Simulation summary

AlAsN$_{4}$Zn$_{2}$ in I$\bar{4}$ was studied in r2SCANh, where its theoretical bandgap equals 3.51 eV.

Within HSE, AgCsTe in P4/nmm is found to have a theoretical bandgap of 1.75 eV.

Within optB86b-vdW, alpha-SnS in Pnma is found to have a theoretical bandgap of 0.79 eV. When it is measured, the band gap is 1.1 eV.

Within HSE, AgSbSr in P6$_{3}$/mmc is found to have a theoretical bandgap of 0.44 eV.

Within HSE, rock salt CsH in Fm$\bar{3}$m is found to have a theoretical bandgap of 3.26 eV. When it is measured, the band gap is 4.4 eV (at zero pressure).

Within r²SCAN, PRe$_{2}$ in Pnma (NSP calculation) is found to have a theoretical bandgap of 0.00 eV.

Within HSE, palmierite-type Ba$_{3}$O$_{8}$P$_{2}$ is found to have a theoretical bandgap of 7.00 eV.

AcCl$_{3}$ in P6$_{3}$/m was studied in HSE, where its theoretical bandgap equals 6.37 eV.